Computed values

Compound	Space group	System	Functional	Remark	Result
LaSe	-	thin film exposing the (001) face, about 9 Å thick, with manganese in place of the outermost lanthanum	PW91	-	magnetization M 1.57 μB per atom
SnGeSSe	Pm	-	optB86b-vdW	-	calculated maximum bandgap in the neighbourhood of the Fermi energy 0.652 eV; calculated HOMO-LUMO energy gap ΔEHL 0.652 eV
K4ZnP2	No. 166	Ag at the Zn position (Ag(Zn)), +3% biaxial strain in the (0001) plane (indexed on the ordered cell), 1 in 4	r2SCAN meta-GGA	-	cell spin magnetic moment 1 μ_B; largest atomic spin magnetic moment 0.165 μ_B
Al2SeS	P-6m2	P substituting for Se, 1 in 18	DFT-LDA	doubtful: it includes the strain energy of another functional's geometry	energy of substitution 1.79 eV